PBE0-D3(BJ) predicts that the gas-phase reaction ZrBr(OMe)3 → Zr(OMe)3 + Br has a Zr-Br internuclear distance to the outgoing ligand in the undissociated reactant of 2.550 Å, a summed Wiberg-Mayer bond order to the departing ligand of 0.86, a relaxed force constant of the cleaved bond, before cleavage of 166 N/m, a net Bader charge on the leaving group in the reactant of -0.68 e and an electronic dissociation energy to unrelaxed fragments of 476 kJ mol⁻¹.